Simulation summary

formula  symmetry  system  method  remark  result
interstitial O near the Al2O3/Si(001) interface  -  7.7 Å into the Si from interface 2, the lower (001) face of Si against Al2O3, bonded to 2 Si at charge 0, Fermi level at the VBM of Si, against O2 molecules  HSE06  one site in one model; not converged with the cell's size; not checked against measurements  formation energy, charge state 0 -2.79 eV
theta-Al2O3  C2/m  magnesium substitutional on aluminum next to a magnesium substitutional on aluminum, charge 0, spin 1, on the Al site with 6 O at a mean 1.93 Å and the Al site with 6 O at a mean 1.93 Å, about Ci symmetry, nucleus: O with 3 Al at 1.76 to 1.89 Å, 2.95 Å from the atom with the most spin, mean of 2 alike  r2SCAN on HSE06 geometries  -  ¹⁷O nuclear quadrupole coupling e²Qq/h 2.20 MHz; Voronoi atomic spin population ρ 0.042 electrons
formation of Ir(CO)3* and Cl* from IrCl(CO)3* on the Al/Ir-terminated IrAl(110) slab at an initial coverage of 15.6 Ir* per nm²  -  lateral cell area: 1.02 nm²  r2SCAN+rVV10//rev-vdW-DF2  the same calculation in rev-vdW-DF2 missed its lab check on clean surfaces' barriers; it may split as it lands  E_TS − E_IS, with the adsorbed reactant as initial state 0.16 eV
gaseous MoMeCl5  -  name: pentachloro(methyl)molybdenum  G0W0@ωB97X-D3(BJ)//ωB97X-D3(BJ)  not checked against measurements  ionization energy of occupied level 13, counted from the highest, degenerate levels grouped 15.8 eV; ionization energy of occupied level 14, counted from the highest, degenerate levels grouped 23.1 eV; ionization energy of occupied level 15, counted from the highest, degenerate levels grouped 24.1 eV; ionization energy of occupied level 16, counted from the highest, degenerate levels grouped 25.1 eV; ionization energy of occupied level 17, counted from the highest, degenerate levels grouped 25.7 eV
RuAl  Pm-3m  randomly placed Pt atoms on Ru sites, 2.8 per 100 lattice sites, or 6% of the Ru sites, atoms at rest, averaged over directions  PBEsol + Kubo-Greenwood  -  residual (zero-temperature) resistivity 4.1 uOhm cm; ρ_res/c (c = defect concentration) 1.4 μΩ cm per % of sites
vapor-phase silylation Cu(acac)2 + SiH2Cl2 → Cu(SiHCl2)(acac) + Hacac  -  Hacac: acetylacetone (enol), acac: acetylacetonate  transition-state theory with Eckart tunneling on ωB97M-V//ωB97X-D3(BJ)  not checked against measurements  log₁₀ of the second-order rate constant (cm³ molecule⁻¹ s⁻¹) in the infinite-pressure limit at 100 °C -34.1; log₁₀ of the second-order rate constant (cm³ molecule⁻¹ s⁻¹) in the infinite-pressure limit at 200 °C -30.1; log₁₀ of the second-order rate constant (cm³ molecule⁻¹ s⁻¹) in the infinite-pressure limit at 300 °C -27.4; log₁₀ of the second-order rate constant (cm³ molecule⁻¹ s⁻¹) in the infinite-pressure limit at 400 °C -25.5
amorphous ternary oxide containing indium and gallium in a mole ratio of 1 to 1  -  Ga atom (bonded to 5 O; 3.03 Å from the defect) at interstitial H (charge -1; as a hydroxyl; nearest metals Ga at 2.4 Å, In at 2.7 Å, In at 2.8 Å, Ga at 3.0 Å and Ga at 3.1 Å)  r²SCAN  not checked against measurements; a learned potential made the glass; it may ionize in a larger cell; metals trap two of the electrons, and in HSE06 such forms are almost never as stable as charge +1; without the cell's charged background, about 0.2 eV higher per unit of positive charge; with the core hole its sign may differ  Ga 1s BE shift (initial state only) vs. mean Ga BE of the defect-free film 0.05 eV; initial-state contribution to the Ga 1s binding energy shift, referenced to the same atom with no defect present -0.04 eV
fluorinated anatase TiO2(001), with 4.7 terminal F per nm², after adsorbing 4.7 HF per nm²  -  1.28 nm² cell  r2SCAN+rVV10  a rebuilt layer, which a real surface needn't reach; from a provisional projection  mean ICOHP of the intact Ti–O back bonds before modification, for surface Ti bonded to 2 F of the added atoms -4.36 eV; back-bond strength as mean ICOHP after modification, intact Ti–O bonds of surface Ti bonded to 2 added F -4.50 eV
Si diffusion along the coincidence interface of Rh(111) with Ti-terminated TiN(111)  -  matched at 16:13 surface cells, rotated by 13.9°, TiN strained by -0.4% and -0.4%  RPBE  the same calculation in r2SCAN missed its lab check; an idealized interface  excess energy of Si on a substitutional site over the most favorable Si configuration there 0.00 eV; excess energy of the Si_Rh–V_Rh defect complex over the most favorable Si state there 1.19 eV
perovskite CaTiO3 with 1 C for Ti in 8 formula units  -  stress-free, space group P1, pseudocubic axes a ≤ b ≤ c  PBEsol on r2SCAN+rVV10 geometries  this method missed its lab check  a-axis high-frequency permittivity ε_∞ 5.43; high-frequency dielectric constant along b 5.40; optical permittivity ε_∞ along c 5.44
B on Ni's site in amorphous Ni50Ta50  -  mean over sites  PBEsol on r2SCAN geometries  not checked against measurements; a learned potential made the glass; only 2 sites gave a value  substitution energy with bulk B and bulk Ni as reference states 0.18 eV
the reaction CH3OH* → CH3* + OH* on Mo(110) precovered with 2.9 (CH3)3CN per nm²  -  1.75 nm² cell  harmonic transition-state theory on optB88-vdW//rev-vdW-DF2  the same calculation in rev-vdW-DF2 missed its lab check on clean surfaces' barriers; a structure isn't fully relaxed; a lower path, on which other bonds change too, may exist  lg(k_fwd/s⁻¹) at 200 °C 2.9; lg(k_fwd/s⁻¹) at 300 °C 4.8; lg(k_fwd/s⁻¹) at 400 °C 6.2; log10(k_rev/s⁻¹) at 300 °C, per site at unit coverages -13.6; common logarithm of the reaction probability per surface collision from the gas phase at 300 °C, layer blocking not included -7.3
β-Si3N4  P6_3/m  hafnium substitutional on silicon next to a nitrogen monovacancy, charge -1, on the N site with 3 Si at 1.73 Å, atom: Hf with 4 N at 2.05 to 2.79 Å and 2 Si at 2.55 to 2.63 Å, part of the defect  HSE06 ΔSCF on r2SCAN geometries  such values missed their lab check, which had only other elements; the frozen core may make Hf's shifts 10 to 20% too large  Hf 4f XPS chemical shift vs. Hf on the Si site (q = 0) -1.37 eV
w-AlN  -  beryllium substitutional on aluminum next to a nitrogen monovacancy, charge -1, spin 1/2, about Cs symmetry, nucleus: Be with 3 N at 1.71 to 1.72 Å, part of the defect, 3.39 Å from the atom with the most spin  DD-PBE0 on HSE06 geometries  -  isotropic part of the beryllium-9 hyperfine coupling tensor 0.33 MHz; dipolar hyperfine coupling constant T of ⁹Be (A∥ = a_iso + 2T) -0.18 MHz; beryllium-9 nuclear quadrupole coupling constant (NQCC) 1.93 MHz; Voronoi atomic spin population ρ 0.007 electrons
bilayer of a-Al2O3 on top of a-InGa3Zn2O8  -  O atom (bonded to 2 Al at 1.78 to 1.89 Å and 1 Ga at 1.90 Å; 1.4 Å into the amorphous Al2O3 from the interface) in a stack  HSE06 ΔSCF  atoms' shifts narrowly missed their lab check; one small model of the interface  O 1s BE shift (reference: mean peak position inside the amorphous Al2O3 film) 0.45 eV
NH2* → NH* + H* on N-precovered, Si-terminated tetragonal WSi2(112) (7.2 N/nm²)  -  lateral cell area: 1.24 nm²  optB88-vdW//rev-vdW-DF2  not checked against measurements; the surface itself rearranges  ΔE of reaction with adsorbates at infinite separation -0.19 eV
amorphous 10:1:1 indium-gallium-zinc oxide  -  In atom (bonded to 6 O; 3.97 Å from the defect) at interstitial H (charge +1; as a hydroxyl; nearest metals In at 2.7 Å, In at 2.7 Å, In at 2.7 Å, In at 3.2 Å and In at 3.2 Å)  HSE06 on r2SCAN geometries  such values missed their lab check, which had only other elements; a learned potential made the glass; the structure isn't a minimum in HSE06  C_Q (e²qQ/h) of ¹¹⁵In 228 MHz
Al8SbAs7  F-43m  niobium substitutional on aluminum, ordered alloy, 16e site, 4 As neighbours at a mean 2.48 Å  r2SCAN with HSE06 band edges  less sure for a partly filled d or f shell  (+1/0) thermodynamic transition level above the valence band edge 0.49 eV; donor ionization energy (+1/0) 1.17 eV
AbA BcB-stacked Janus bilayer WSSe (Se-W-S/S-W-Se)  -  P = 4 GPa along the layer normal, ABC notation starting at the bottom, uppercase for anion sites  optB86b-vdW  not checked against measurements; sensitive to the choice of valence shells  vertical separation between the closest atomic planes of neighboring layers 2.701 Å
solid Mg2(hmds)2(C4H9)2 (C4H9 has SMILES [CH2-]CCC)  -  crystalline molecular solid, C2/c symmetry, primitive-cell Z = 2  rev-vdW-DF2  -  mean r(Mg–C) 2.124 Å; mean r(Mg–N) 2.114 Å; mean bridged Mg–Mg separation 2.914 Å; shortest H···H contact between neighboring molecules 2.20 Å; shortest C···H contact between neighbouring molecules 2.91 Å; shortest Si···H contact between neighbouring molecules 3.47 Å
amorphous ternary oxide containing indium and zinc in a mole ratio of 1 to 2  -  Zn atom (bonded to 3 O; to 4 O without the defect; 1.70 Å from the defect) at an O vacancy (charge 0; the missing O was bonded to 3 Zn; nearest metals Zn at 1.5 Å, Zn at 1.7 Å, Zn at 1.7 Å, Zn at 2.9 Å and Zn at 3.2 Å)  HSE06 on r2SCAN geometries  such values missed their lab check; a learned potential made the glass  C_Q(⁶⁷Zn) -22.1 MHz
α-cristobalite SiO2(101) with 4.9 single silanols per nm²  -  reaction O-SiH2(NHtBu)* + N2O → O-SiH(NHtBu)(OH)* + N2 (oxidant's insertion; following O-H* + SiH2(NHtBu)2 → O-SiH2(NHtBu)* + tBuNH2; the grafted Si is bonded to one O of the surface), 1.63 nm² cell  r2SCAN+rVV10  -  μ_after − μ_before for the surface in this step (per cell, outward component, without any gaseous product) -0.06 e Å
pristine β-Ga2O3(010)  -  F atom (in F5W; bonded to W, and to Ga of the surface; F-W 2.28 Å, F-surface Ga 1.84 Å) of reacted WF6 (split into F5W (on Ga and O) and F (on Ga)), at a coverage of 0.73/nm²  HSE06 ΔSCF on r2SCAN+rVV10 geometries  its lab check passed, but had no case like this; the surface is metastable, as it has a lower form; other products may be lower  F 1s binding energy (referenced to the vacuum level of the adsorbate-free surface, calibrated to one measured line) 690.85 eV
aqueous OH⁻ attack on the Si-H bond of the silicon native oxide model cluster Si(OSiH3)(SiH3)2-H in the presence of N(CH3)4⁺  -  with 3 extra water molecules treated explicitly, 1 mol L⁻¹ preassembled etchant, via an associative pathway  PBE0-D3(BJ)/SMD//B3LYP-D4  this method missed its lab check; the change with temperature is unreliable; rough, as its top isn't a saddle  log10 of the reaction rate per bond in 1/s from the Eyring equation at 80 °C with the preassociated etchant complex at 1 M 5.9
amorphous In-Zn oxide (In:Zn = 2:1)  -  O atom (bonded to 1 In and 3 Zn; 3.69 Å from the defect) at interstitial H (charge -1; as a hydroxyl; nearest metals Zn at 2.2 Å, In at 2.3 Å, In at 2.4 Å, In at 2.6 Å and Zn at 2.7 Å)  HSE06 on r2SCAN geometries  such values missed their lab check; a learned potential made the glass; it may ionize in a larger cell; metals trap two of the electrons, and in HSE06 such forms are almost never as stable as charge +1; includes a lasting rearrangement of the glass  electric quadrupole coupling constant C_Q of the O-17 nucleus -2.67 MHz
zincblende SiGe  F-43m  copper substitutional on silicon, ordered alloy, total magnetic moment 1 μB for q = -2 and 0 μB for q = -3  HISS  such values missed their lab check  lattice relaxation energy in charge state -2, starting from the relaxed structure of charge state -3 0.13 eV; Huang–Rhys factor S for relaxation in charge state -2 from the geometry of charge state -3 8.3; effective mode energy in charge state -2, one-dimensional -2/-3 configuration coordinate 16 meV; lattice relaxation energy in charge state -3, starting from the relaxed structure of charge state -2 0.12 eV; Huang–Rhys factor S for relaxation in charge state -3 from the geometry of charge state -2 8.1; effective mode energy in charge state -3, one-dimensional -2/-3 configuration coordinate 15 meV
the gas-phase protolysis Ir(acac)(cod) + (CH3)2NNH2 → Ir(CH3N(CH3)NH)(cod) + Hacac  -  Hacac: acetylacetone (enol), acac: acetylacetonate, cod: 1,5-cyclooctadiene  ωB97X-D3(BJ)  -  length of the new iridium–nitrogen bond in the first reaction product 2.02 Å; MBO(Ir–N) for the new bond in the first product 1.23; first product's Hirshfeld charge on iridium 0.15 e; length of the newly formed H–O bond in the second product 1.01 Å; H-O Mayer BO (bond formed, product 2) 0.86
clean W(110)  -  C atom (bonded to H, 2 C and Pt, and to W of the surface) of intact adsorbed Pt(MeCp)Me3, at a coverage of 0.88/nm²  PBEsol ΔSCF on r2SCAN+rVV10 geometries  its lab check passed, but had no case like this; partly dissociated, with a bond stretched by over 18%; at best metastable, as a reacted form is lower  BE(C 1s) relative to the Fermi edge with single-line experimental calibration 284.32 eV
bilayer of a-HfO2 on top of a-SiO2  -  O atom (bonded to 2 Si at 1.67 to 1.71 Å and 1 Hf at 2.44 Å; 3.2 Å from the defect's centre; 1.5 Å into the amorphous SiO2 from the interface) at interstitial H (charge +1; 0.1 Å into the amorphous SiO2 from the interface) in a stack  r2SCAN ΔSCF on HSE06 geometries  atoms' shifts narrowly missed their lab check; one small model of the interface  O 1s binding energy shift with respect to the same atom without the defect 0.49 eV
polar orthorhombic (Pca21) HfO2 with Al on 6.25% of the cation sites and Mo on 3.12% of the cation sites  -  stress-free, one quasi-random Hf29Al2MoO64 cell  r2SCAN+rVV10  -  Bader charge of Al (average) 2.60 e; Bader charge of Hf (average) 2.73 e; Bader charge of Mo (average) 2.86 e; Bader charge of O (average) -1.36 e
gaseous SnCl3(OSiMe3)  -  name: trichloro(trimethylsiloxo)tin  binary-encounter-Bethe (BEB) theory on Hartree-Fock orbitals with an ωB97M-V threshold  this method missed its lab check  maximum total ionisation cross section by electron impact 24.4 Å²
the aqueous conversion of [Ce(C5H7O2)2(H2O)4]⁺ (square antiprismatic, doublet, ligand bound by 4 carbonyl O) to [Ce(C5H7O2)2(H2O)5]⁺ (capped square antiprismatic, doublet, ligand bound by 4 carbonyl O)  -  balanced by liquid water; ligand, in any protonation state: acetylacetonate  LC-ωPBE-D3(BJ)/SMD//B3LYP-D4 with no outer waters  not checked against measurements  ΔG° at 25 °C 11.8 kJ/mol